First-principles data

monoclinic PbBiSbTe₄ (P2₁/m) by rev-vdW-DF2 -> mean electron effective mass 0.10 m_e
Kr (Im-3m) by GLLB-SC -> mean electron effective mass 0.57 m_e; vs measured: Kr (solid, Fm-3m): electron mass 0.5 m_e (from Wannier series of methyl iodide impurity, impurity absorption spectra)
rhombohedral C₄Cl₃CoO₄Si (R3), under 4.5 GPa by rVV10 -> mean electron effective mass 2.92 m_e
rhombohedral Lu₆MoO₁₂, uniaxial strain ∥ [0001]: -1% by r²SCAN (remark: doubtful) -> mean electron effective mass 4.42 m_e
MgSn5O6 (P4mm), +2% biaxial strain in the (001) plane by rev-vdW-DF2 -> mean electron effective mass 0.39 m_e
orthorhombic ordered Cd₀.₂Mg₀.₈S₀.₆Te₀.₄ (Imm2) by r²SCAN -> mean electron effective mass 0.26 m_e
C3IN (P21/m), on the lattice of C3BrN by rev-vdW-DF2 -> mean electron effective mass 0.62 m_e
trigonal BaPb₂Te₃ (barium lead telluride) (P3̄m1) by HSE06 -> mean electron effective mass 0.25 m_e
trigonal Sc₂CF₂ (P3̄m1) by r2SCAN+rVV10 -> mean electron effective mass 0.62 m_e
orthorhombic HfO₂ (hafnium oxide) (Pbcn), [001] axis strained by +1.5%, remaining dimensions unchanged by r²SCAN -> mean electron effective mass 1.00 m_e
rhombohedral UCdO₄, ε_biax = +4.5% in the (0001) plane by mBEEF (remark: doubtful) -> mean electron effective mass 4.11 m_e
tetragonal TlHBr₂ (I4/mcm) by HSEsol -> mean electron effective mass 0.31 m_e
orthorhombic CAuClSe (Cmcm), ε_biax = -0.5% in the (010) plane by LDA -> mean electron effective mass 0.96 m_e
C5Cl2BrI2N (P21/c) by vdW-DF3-opt1 (remark: doubtful) -> mean electron effective mass 0.91 m_e
triclinic C₄H₁₂F₄O₂Se₂Sn₂ (P1̄), under 2 GPa by r2SCAN+D3(BJ)-ATM -> mean electron effective mass 1.26 m_e
orthorhombic Ca₂GeO₄ (Ama2) by PBEsol -> mean electron effective mass 0.42 m_e
cubic BiTlF₆ (bismuth thallium fluoride) (Fm3̄m), uniaxial strain ∥ [001]: -1.2% by HLE17 -> mean electron effective mass 0.51 m_e
tetragonal urea (CH₄N₂O), under 2 GPa by TASK -> mean electron effective mass 2.68 m_e
tetragonal ordered Zr₀.₅Ti₀.₅GeO₄ (I4̄) by optB86b-vdW (remark: doubtful) -> mean electron effective mass 6.79 m_e
monoclinic C₂₆H₁₆Te₂ (P2₁/c) by vdW-DF2 (remark: doubtful) -> mean electron effective mass 1.81 m_e
BaCaMg4Bi4 (Cmme) by r²SCAN -> mean electron effective mass 0.34 m_e
orthorhombic ordered Cd₀.₅Zn₀.₅Se₀.₈₇₅Te₀.₁₂₅ (Pmm2), [001]–[100] shear strain: +3% by r²SCAN -> mean electron effective mass 0.11 m_e
tetragonal BaCrO₄ (barium chromium oxide) (I4₁/a), under 2.5 GPa by r²SCAN -> mean electron effective mass 3.54 m_e
monoclinic BaSrTiSe₄ (barium strontium titanium selenide) (P2₁/m) by r²SCAN -> mean electron effective mass 1.37 m_e
Sr4CaSnS6 (C2/m) by WC (remark: doubtful) -> mean electron effective mass 0.45 m_e
monoclinic C₅H₄N₂O₂ (P2₁/m) by MS0 (remark: doubtful) -> mean electron effective mass 2.99 m_e
monoclinic Cs₂PbZn₂S₄ (cesium lead zinc sulfide) (C2/m) by SCAN -> mean electron effective mass 0.50 m_e
tetragonal CsBaBi intermetallic (P4/nmm), under 3 GPa by r²SCAN (remark: doubtful) -> mean electron effective mass 0.95 m_e
monoclinic Ba₂BiNbO₆ (barium bismuth niobium oxide) (C2/m) by PBEsol -> mean electron effective mass 0.48 m_e
orthorhombic PbTiO₃ (lead titanium oxide) (Amm2) by r²SCAN -> mean electron effective mass 0.90 m_e
Ge5Si2 (R3m) by LAK -> mean electron effective mass 0.27 m_e
tetragonal Ba₄Hf₃Se₁₀ (barium hafnium selenide) (I4/mmm) by HSE06 -> mean electron effective mass 0.24 m_e